First-principles data

Q: What does r2SCAN give for chalcopyrite CuGaSe2 in I-42d?
A: The Δa/a (%) per 1% ΔV/V is 0.34 and the percent change in lattice parameter c per 1% change in volume is 0.32.

Task: estimate the r2SCAN result for MnFe6Al5 in Cmmm.
Answer: Δa/a (%) per 1% ΔV/V 0.55, relative change in lattice constant b (%) for a volume expansion of 1% 0.56 and percent change in lattice parameter c per 1% change in volume -0.11

Task: estimate the r2SCAN result for MgHgO2 in R-3m.
Answer: Δa/a (%) per 1% ΔV/V 0.45 and percent change in lattice parameter c per 1% change in volume 0.11

Q: What does r2SCAN+rVV10 give for trigonal Se in P3121?
A: The Δa/a (%) per 1% ΔV/V is 0.54 and the percent change in lattice parameter c per 1% change in volume is -0.09.

Task: estimate the r2SCAN+rVV10 result for AgCuInGaTe4 in I-4.
Answer: Δa/a (%) per 1% ΔV/V 0.33 and percent change in lattice parameter c per 1% change in volume 0.35

Q: What does r2SCAN give for alpha-MoSi2?
A: The Δa/a (%) per 1% ΔV/V is 0.36 and the percent change in lattice parameter c per 1% change in volume is 0.28.

Task: estimate the r2SCAN result for ErCu2Ge2 in I4/mmm.
Answer: Δa/a (%) per 1% ΔV/V 0.35 and percent change in lattice parameter c per 1% change in volume 0.30

Task: estimate the r2SCAN+rVV10 result for ordered BaSe0.8S0.2 in Immm.
Answer: Δa/a (%) per 1% ΔV/V 0.33, relative change in lattice constant b (%) for a volume expansion of 1% 0.34 and percent change in lattice parameter c per 1% change in volume 0.33